1. homogeneous gas reaction in which MoH$_{2}$(O)Cl$_{2}$ and BH$_{3}$ swap ligands to yield MoH$_{3}$(O)Cl and BH$_{2}$Cl: collision-limit rate theory on ωB97M-V//ωB97X-D3(BJ) (remark: not checked against measurements; no saddle was found, and the real rate may be far lower; the pair may lose H2 instead) log10 of an upper bound on the rate constant in cm³ molecule⁻¹ s⁻¹ (100 °C, high-pressure limit) -9.2, log10 of an upper bound on the rate constant in cm³ molecule⁻¹ s⁻¹ (200 °C, high-pressure limit) -9.2, log10 of an upper bound on the rate constant in cm³ molecule⁻¹ s⁻¹ (300 °C, high-pressure limit) -9.1, log10 of an upper bound on the rate constant in cm³ molecule⁻¹ s⁻¹ (400 °C, high-pressure limit) -9.1
2. initially bare NbN(100) after substitution of 2.6 N per nm², each by 3 Cl, surface unit cell of 0.78 nm²: r2SCAN+rVV10 mean Bader charge (added Cl bonded to 1 Nb) -0.53 e, mean Cl-Nb bond length (added Cl bonded to 1 Nb) 2.323 Å
3. amorphous InGaZnO$_{4}$, Ga atom (bonded to 4 O; 3.53 Å from the defect) at an O vacancy holding one H (charge -1; as H on metal; the missing O was bonded to 3 In; nearest metals In at 1.7 Å, In at 1.8 Å, In at 2.2 Å, Zn at 3.1 Å and In at 3.2 Å): r²SCAN (remark: not checked against measurements; a learned potential made the glass; it may ionize in a larger cell; metals trap two of the electrons, and in HSE06 such forms are almost never as stable as charge +1; without the cell's charged background, about 0.2 eV higher per unit of positive charge; with the core hole its sign may differ) initial-state Ga 1s binding-energy shift (relative to its element's mean in the defect-free film) -0.13 eV, initial-state Ga 1s binding-energy shift (relative to the same atom without the defect) -0.10 eV
4. amorphous indium gallium oxide with an atomic In:Ga ratio of 3:1, Ga atom (bonded to 4 O; 3.70 Å from the defect) at an O vacancy holding two H (charge +2; as one H on metal and a hydroxyl; the missing O was bonded to 2 In and 2 Ga; nearest metals Ga at 1.8 Å, In at 2.4 Å, Ga at 2.4 Å, In at 2.4 Å and Ga at 3.4 Å): LAK on r2SCAN geometries (remark: such values missed their lab check; a learned potential made the glass) quadrupole coupling C_Q of ⁷¹Ga -12.5 MHz
5. CF$_{2}$ adsorbed on GaN(0001), Cl-terminated at θ = 3/4 with respect to top Ga, molecular adsorbate, areal density 0.95 nm⁻²: ωB97M-V//r2SCAN+rVV10 (remark: not checked against measurements; the slab has an unscreened polarization field; a bond of the surface opens) adsorption energy (negative if bound) -0.73 eV
6. Bi on Ta's site in amorphous Ru50Ta50, mean over sites: r²SCAN (remark: not checked against measurements; a learned potential made the glass; only 2 sites gave a value; sites were chosen for an easy hop of the host's atom) binding energy to a neighbouring Ta vacancy (positive if they attract) 0.41 eV, barrier to hop into a neighbouring Ta vacancy 0.20 eV
7. α-quartz GeO2 (P3121), Ti on Ge's site, charge +1, spin 1/2, about C1 symmetry, nucleus: Ti with 4 O at 1.76 to 1.99 Å, part of the defect, 1.99 Å from the atom with the most spin: HSE (remark: not checked against measurements; a lower, rearranged state exists) quadrupole coupling eQVzz/h of ⁴⁷Ti 60.8 MHz, field-gradient asymmetry η 0.33
8. In-Ga-Zn oxide (amorphous, 1:4:1 metal atomic ratio), hydroxyl's O at interstitial H (charge +1): LAK with a full core hole on r2SCAN geometries (remark: such values missed their lab check; a learned potential made the glass; some sites include a lasting rearrangement of the glass) onset of the O K-edge absorption (where the cross-section reaches 0.25 Mb, with 1 eV broadening, calibrated to ZnO's measured peak, mean over the 6 sites where it's bonded to 1 In and 1 Ga) 533.61 eV, onset of the O K-edge absorption (where the cross-section reaches 0.25 Mb, with 1 eV broadening, calibrated to ZnO's measured peak, mean over the 3 sites where it's bonded to 1 In and 2 Ga) 533.99 eV, onset of the O K-edge absorption (where the cross-section reaches 0.25 Mb, with 1 eV broadening, calibrated to ZnO's measured peak, mean over the 4 sites where it's bonded to 1 In, 1 Ga and 1 Zn) 533.92 eV, centroid of the O K-edge absorption (over 528 to 548 eV, with 1 eV broadening, calibrated to ZnO's measured peak, mean over 32 sites) 539.50 eV, centroid of the O K-edge absorption (over 528 to 548 eV, with 1 eV broadening, calibrated to ZnO's measured peak, lowest of 32 sites) 538.73 eV, centroid of the O K-edge absorption (over 528 to 548 eV, with 1 eV broadening, calibrated to ZnO's measured peak, highest of 32 sites) 540.01 eV
9. pristine (0001) facet of β-phase Si$_{3}$N$_{4}$, N atom (bonded to 2 C and W, and to Si of the surface; one of 2 alike) of intact adsorbed W(NtBu)2(NMe2)2, adsorbate coverage of 0.67 per nm²: r2SCAN+rVV10 (remark: the surface is metastable, as it has a lower form; partly dissociated, with a bond stretched by over 18%) bond length N-C 1.48 Å, bond length N-W 2.41 Å, bond length N-Si (to the surface) 1.79 Å, height above the adsorbate-free surface's top heavy atom 1.3 Å
10. amorphous Si$_{44}$O$_{66}$ cell representing SiOₓ at x = 1.5, reaction Si-Si + H2 → Si-H + H-Si of one molecule with one Si-Si bond, site picked for a low transition state and a low product: 2.36 Å bond, attacked Si coordinated by 2 O and 2 Si, leaving Si coordinated by 2 O and 2 Si at 100°, 101°, 108° to the bond: rev-vdW-DF2 on r2SCAN+rVV10 geometries (remark: not checked against measurements; the glass is a bond-switching model) energy of the molecule beside the bond before it reacts (relative to the free gas and the empty glass) 0.39 eV
11. zinc-blende CdTe, Mo at the Cd position, net spin moment: 2 μB for charge +2, 3 μB for charge +1: r²SCAN (remark: such barriers missed their lab check, and real ones can be far lower) Marcus capture barrier (electron capture at charge +2) 0.20 eV, Marcus capture barrier (hole capture at charge +1) 0.00 eV
12. Pt (Fm-3m), P migration by the interstitial mechanism, under 1 bar each of PH3 and H2, as if the solution stayed dilute and no compound formed: r2SCAN + harmonic transition-state theory (remark: not checked against measurements; run without spin, though r2SCAN would give the crystal moments; the small cell strains the saddle, raising its energy; beyond the dilute limit, so only a formal value) log10 of the permeability in atoms/(m s) (800 °C) 15.8